Crystal & Symmetry & System & Method & Remark & Result \\
\hline
La3Co2Ga3 & C2/m & (010) surface, 6.5 Å film & DFT-r2SCAN & - & average nearest-neighbor distance 2.460 angstrom; geometric slab thickness excluding atomic radii 5.029 angstrom; minimum interatomic distance 2.193 angstrom \\
GdAuSn & P63mc & (10-10) surface, 12.1 Å film & DFT-PBEsol & - & average nearest-neighbor distance 2.851 angstrom; geometric slab thickness excluding atomic radii 11.02 angstrom; minimum interatomic distance 2.758 angstrom \\
Pt$_4$Ni$_5$(100) surface & I4/mmm & film thickness 7.8 Å & DFT-r2SCAN & - & average nearest-neighbor distance 2.459 angstrom; geometric slab thickness excluding atomic radii 6.515 angstrom; minimum interatomic distance 2.362 angstrom \\
Co$_2$Pd$_2$PtMn$_4$ & C2/m & - & DFT-PBEsol & doubtful & average nearest-neighbor distance 2.464 angstrom \\
Ba$_3$In$_2$Bi$_4$(010) surface & C2/m & film thickness 7.4 Å & DFT-r2SCAN & - & average nearest-neighbor distance 3.147 angstrom; geometric slab thickness excluding atomic radii 5.503 angstrom; minimum interatomic distance 2.948 angstrom \\
IrCoCuAl(110) surface & F-43m & film thickness 6.2 Å & DFT-r2SCAN & - & average nearest-neighbor distance 2.480 angstrom; geometric slab thickness excluding atomic radii 4.302 angstrom; minimum interatomic distance 2.445 angstrom \\
RhAsP(001) surface & P2$_1$/c & film thickness 5.5 Å & DFT-r2SCAN & - & average nearest-neighbor distance 2.267 angstrom; geometric slab thickness excluding atomic radii 3.559 angstrom; minimum interatomic distance 2.218 angstrom \\
sodium manganese trichloride (NaMnCl$_3$) & R-3 & (10-11) surface, film thickness 21.6 Å & DFT-HSE06 & - & average nearest-neighbor distance 2.541 angstrom; geometric slab thickness excluding atomic radii 21.42 angstrom; minimum interatomic distance 2.352 angstrom \\